DFT results

| crystal | symmetry | method | result |
|---|---|---|---|
| CsFeZrSe3 | P21/m | r2SCAN+rVV10 | electron density of states mass 1.9 m_e; effective density of conduction states at 300 K 6.6e+19 per cm³; distance to the next conduction band of its spin 0.12 eV; hole mass 8.7 m_e; hole density of states mass 5.8 m_e; effective density of valence states at 300 K 3.5e+20 per cm³ |
| monoclinic Li2PaSe6Y2 | C2/m | r2SCAN+rVV10 | electron density of states mass 0.90 m_e; effective density of conduction states at 300 K 2.1e+19 per cm³; distance to the next conduction band of its spin 0.21 eV; distance to the conduction bottom of the other spin 0.11 eV; hole density of states mass 14 m_e; effective density of valence states at 300 K 1.3e+21 per cm³ |